Q: What does r²SCAN+rVV10 give for a sheet of InOBr [Pmmn] (2 layers)?
A: The conduction band minimum below the vacuum level is 4.80 eV.

Task: estimate the GGA-PBEsol result for a neutral silicon monovacancy (V_Si) in hexagonal WSiC₂ [P6₃mc] (supercell size: 32 atoms).
Answer: DOS within ~0.4 eV of EF 0.374 states/eV per atom

Task: estimate the GGA-PBEsol result for the (001) surface plane of hexagonal La₂O₃ (film thickness 18.1 Å).
Answer: mean nearest-neighbor separation 2.416 Å, height difference between the highest and lowest nuclei in the film 16.26 Å and shortest interatomic distance 2.336 Å

Task: estimate the LDA result for a substitutional selenium impurity at the bismuth site (Se_Bi) (next to 2 Li and 9 Na) in hexagonal Na-Li-Bi compound Na₃Li₃Bi₂ [P-6m2] (sublattice concentration 1/6) (remark: doubtful).
Answer: net spin magnetic moment per cell 0.001 μB and largest on-site spin moment 0.000 μB

Task: estimate the revPBE result for the (100) surface plane of orthorhombic zirconium titanium nitride (ZrTiN₂) [Pmmn] (film thickness 7.7 Å) (remark: doubtful: it includes the strain energy of another functional's geometry).
Answer: surface formation energy 2.38 J/m²

Task: estimate the rev-vdW-DF2 result for the (010) surface plane of monoclinic Nb₂As₃P [Cm] (film thickness 10.0 Å).
Answer: theoretical band-gap energy 0.00 eV

Q: What does GGA-PBE give for neutral antisite phosphorus on the gold sublattice (P_Au) (next to 2 As and 1 P) in orthorhombic Sr₄Au₄AsPBi₂ [Imm2] (24-atom cell, μi = μi(pure element)) (remark: doubtful)?
A: The defect formation energy is 0.80 eV.

Q: What does HSE06@PBE give for the (100) surface plane of monoclinic Si₃C₂Ge [C2] (film thickness 14.9 Å)?
A: The valence band maximum below the vacuum level is 5.48 eV.

Q: What does GGA-PBEsol give for a (010) film of InI (about 12 Å thick, with Tl for the outermost In)?
A: The theoretical minimum direct band gap is 1.458 eV.

Task: estimate the GGA-PBE result for the (110) surface plane of CrVO₄-III (film thickness 9.3 Å).
Answer: magnetic moment per atom 0.50 Bohr magnetons per atom

Q: What does LAK give for the (110) surface plane of indium phosphide (InP) (film thickness 10.5 Å) (remark: doubtful: it includes the strain energy of another functional's geometry)?
A: The surface formation energy is 0.75 J/m².
In experiments on the (110) surface of InP (F-43m), the surface energy is 0.86 J/m² ((110) face, fracture surface energy).

Task: estimate the GGA-PBEsol result for orthorhombic platinum palladium nickel silicide (PtPd₃Ni₂Si₃) [Amm2].
Answer: DOS within ~0.2 eV of EF 0.217 states/eV per atom, VRH shear modulus G 68.19 GPa, Hill-averaged Young's modulus 184.7 GPa, isotropic Poisson ratio (VRH) 0.354, vL (polycrystal) 5.452 km s⁻¹ and transverse acoustic velocity vT in polycrystalline form 2.588 km s⁻¹